DFT results

Q: What does HSE06 give for the sodium platinum vanadium chloride Na18PtV5Cl36 (No. 3) (remark: the magnetic order is undecided)?
A: The magnetic moment is 0.18 μB per atom.

Q: What does r²SCAN give for Li10Mg9Ta4O24 (P1)?
A: The crystal density is 5.22 g/cm3, the energy relative to the most stable decomposition products is 15 meV per atom and the cohesive energy of the solid is 5.63 eV/atom.

Q: What does r²SCAN give for the scandium hafnium antimonide ScHfSb (No. 139)?
A: The average vacancy-set energy is 1.75 eV.

Task: estimate the r²SCAN result for Pr4YPt2Bi (I4/mcm).
Answer: crystal density 9.01 g/cm3 and DOS(EF) 1.016 per eV per atom

Task: estimate the r²SCAN result for a neutral Y vacancy in EuYRh6B4 (Pmmm).
Answer: change in net magnetic moment per vacancy 0.00 μ_B

Q: What does r2SCAN+D4 give for BiSb3O4(AsO4)4 (P1)?
A: The cell volume per atom is 14.4 Å³ per atom.

Q: What does r²SCAN give for intermetallic Mn3Fe9Co (No. 1)?
A: The maximum atomic magnetic moment μ_max is 3.26 μ_B, the net magnetization is 2.13 T and the abs((N_↑ − N_↓)/(N_↑ + N_↓)) at EF is 28 %.

Q: What does HSE06+D3 give for TlI-type tin monosulfide?
A: The formation energy from the elements is -0.52 eV/atom.
In experiments on SnS (Pnma), the formation enthalpy is -100 kJ/mol (298 K).

Task: estimate the HSE06 result for Ca18HfOsMo4O36 (No. 147).
Answer: computed Eg (with SOC) 0.82 eV

Q: What does r2SCAN+rVV10 give for Na2O (Fm-3m)?
A: The formation energy from the elements is -1.41 eV/atom.
Measurements on it find a formation enthalpy of -414.22 kJ/mol, or -1.431 eV/atom (298.15 K).

Task: estimate the r²SCAN result for a dilute Pt solute in Hf15PtGe16 (Cm) (remark: with the Pt on Ge).
Answer: dopant solution energy -0.94 eV, dopant ΔH_sol at saturation 0.89 eV, impurity relaxation volume Ω_rel 3.7 Å^3 and binding energy of the impurity-vacancy pair 0.20 eV

Task: estimate the r²SCAN result for the (103) surface of HfZrFe4Si2 (P4/mmm) (no spin).
Answer: surface energy per unit area 2.87 J/m²